Calculated properties

Na3As-type Na$_{3}$P | r2SCAN (remark: without LO-TO splitting) | maximum zone-center phonon frequency (no LO-TO splitting) 241 cm^-1
Mg$_{2}$CoF$_{6}$ [R3] | r²SCAN+U (remark: without LO-TO splitting) | maximum zone-center phonon frequency (no LO-TO splitting) 510 cm^-1